Calculations on Sc3Au2Zn2Sn2 in Cm with r²SCAN+SOC yield a formation energy of -0.64 eV atom⁻¹.